formula; symmetry; functional; remark; ΔH_f [eV per atom]; measured
Au1 In2; P-3m1; DFT (PBEsol); -; -0.12; Au1 In2 (Fm-3m): formation enthalpy = -18 kcal/mol (298.15 K)
Al3 As1 P2; P3m1; DFT (PBE); -; -0.57; -
Ge1 Sb2 Se4; R-3m; rVV10; -; -0.04; -
ordered WS1.5Te0.5; Imm2; r²SCAN+rVV10; doubtful: it includes the strain energy of another functional's geometry; -0.71; -
Nb1 Y1; Cm; MACE-MPA-0 (machine-learned potential); doubtful: it relaxed to a cell whose proportions differ from the given one's by over 8%; 0.26; -
ordered InP0.4As0.4Sb0.2; R3m; DFT (r2SCAN); doubtful: it includes the strain energy of another functional's geometry; -0.31; -
B2 W0.5Mo0.5; -; DFT-LDA; -; -0.01; -
B1 Ga2 In1 N4; P3m1; PET-OMat-S (machine-learned potential); -; -0.16; -
Al4 Mg1 O8 Sn1; F-43m; SevenNet-l3i5 (machine-learned potential); -; -2.56; -
Fe2 O6 Sr1 Zr1; R32; PW91; doubtful: it includes the strain energy of another functional's geometry; -2.10; -
Se1 Sn1 Te1 Zn1; P-6m2; DFT-LDA; -; -0.11; -
Hg3SeTe2; C222; DFT (PBE); -; -0.12; -
Sn2CGe; R3m; WC; -; 0.66; -
C2 Mo1 Si1; P3m1; DFT (PBE); -; 0.19; -
ordered In0.5Ga1.5O3; Cm; DFT (PBE); doubtful: it includes the strain energy of another functional's geometry; -1.69; -
As1 Ba1 Cd2 P1; P4mm; PET-MAD-S 1.6 (machine-learned potential); -; -0.65; -
I1 Tl1; P63/mmc; rSCAN; doubtful: it includes the strain energy of another functional's geometry; -0.79; I1 Tl1 (Cmcm): formation enthalpy = -123.8 kJ/mol (298 K)
ordered Cd0.75Zn0.25Se0.25Te0.75; R3m; DFT (PBE); -; -0.49; -
Bi2 Ca2 H4 Mg1 O10; P-1; DFT (PBEsol); -; -1.63; -
PbAl2SnO6; Fm-3m; DFT (PBE); doubtful: it includes the strain energy of another functional's geometry; -1.77; -
Ba3Os2MnO9; P3m1; PBE+U; -; -2.36; -
Fe2 Na3 O4; Cmcm; PBE+U; -; -1.59; -
Al2 Co1 Ti1; Fm-3m; DFT (PBE); -; -0.30; -
Pd4In5Ga3; P-43m; DFT (PBEsol); -; -0.40; -
Si3C2Ge; P3m1; MACE-MPA-0 (machine-learned potential); -; 0.04; -
CaPbSn2O6; P4/mmm; DFT (PBEsol); -; -1.83; -
Fe8 Hf3 W1; P3m1; DFT (PBEsol); doubtful: it includes the strain energy of another functional's geometry; -0.24; -
PbZn3Se2Te2; Pm; MACE-MPA-0 (machine-learned potential); -; -0.47; -
Al1 B1 N3 Sc1; P-3m1; DFT (PBE); -; -0.63; -
B2 N1 P1; C2/m; DFT-LDA; doubtful: it includes the strain energy of another functional's geometry; -0.38; -
C8 Pb1 Si7; P3m1; SevenNet-l3i5 (machine-learned potential); -; 0.05; -
ordered Hf0.25Zr0.75O2; P-4m2; SevenNet-0 (machine-learned potential); -; -3.38; -